Compound; Space group; Case; Method; Remark; Principal ²⁷Al hyperfine value (smallest in size) [MHz]; Principal ²⁷Al hyperfine value (middle in size) [MHz]; Principal ²⁷Al hyperfine value (largest in size) [MHz]
α-alumina; R-3c, rhombohedral; Hf_Al–Hf_Al complex, charge +1, spin 1/2, about D3 symmetry, nucleus: Al with 6 O at 1.83 to 2.00 Å, 3.51 Å from the atom with the most spin, mean of 6 alike; HSE06; the isotropic part lacks core polarization; 1.76; 1.78; 2.88
aluminum nitride; -; Hg_Al defect, charge 0, spin 1/2, about C3v symmetry, nucleus: Al with 4 N at 1.89 to 1.92 Å, 7.17 Å from the atom with the most spin; HSE06; the isotropic part lacks core polarization; 3.12; 3.12; 5.93